At the PBEsol level, ordered ZnS0.5Te0.5 (P3m1) shows an elastic modulus C33 of 122.1 GPa, an elastic modulus C44 of 21.70 GPa, a ν (Hill average) of 0.305, an isotropic aggregate VP of 4.316 km/s, a polycrystalline transverse sound velocity of 2.287 km/s and a Debye temperature from elastic constants of 265.9 K. At the PBEsol level, N1 Sc1 (P63mc) (on the lattice of InN) shows an elastic modulus C33 of 128.7 GPa, an elastic modulus C44 of 58.32 GPa, a ν (Hill average) of 0.280, an isotropic aggregate VP of 7.336 km/s, a polycrystalline transverse sound velocity of 4.056 km/s and a Debye temperature from elastic constants of 539.6 K. Measurements on unstrained N1 Sc1 (Fm-3m) find a Debye temperature of 721 K.